{"compound": "amorphous CaMgSi2O6 network", "system": "reaction Si-O + HF → Si-F + H-O of one molecule with one Si-O bond, at one 1.6 Å bond picked for a low transition state, with the attacked Si bonded to 4 O, and the leaving O to 1 Si and 2 Ca at angles of 94° and 134° to the bond, before the molecule comes", "method": "r2SCAN+rVV10", "remark": "a learned potential made the glass", "Bader effective charge of the Si being attacked [e]": 3.22, "Bader charge on the leaving O atom [e]": -1.59}
{"compound": "silicon-rich amorphous SiN:H containing 13 at.% hydrogen (modeled as Si52N56H16)", "system": "reaction Si-Si + NH3 → Si-NH2 + H-Si of one molecule with one Si-Si bond, at one 2.37 Å bond picked for a low product, with the attacked Si bonded to 3 N and 1 Si, and the leaving Si to 3 N and 1 Si at angles of 98°, 98° and 117° to the bond, before the molecule comes", "method": "r2SCAN+rVV10", "remark": "the glass is a bond-switching model", "Bader effective charge of the Si being attacked [e]": 2.43, "Bader charge on the leaving Si atom [e]": 2.12}